## Sr2CaF6 (Immm, #71)
HSE06 results
theoretical band gap Eg: 9.07 eV

## TaNb2TiN4 (P3m1, #156), constrained to the TaNb2VN4 lattice
PBEsol results
room-temperature resistivity: 30.9 μΩ-cm